Calculated properties

1. S at the Σ11 (113)[1$\bar{1}$0] symmetric tilt grain boundary of fcc Au, energetically preferred site, 0.71 nm² of boundary area per solute atom: r²SCAN r$_{min}$(S–Au) measured from the solute 2.46 Å, Bader charge of the sulfur solute -0.35 e, volume of the Voronoi polyhedron around the S solute 18.7 Å^3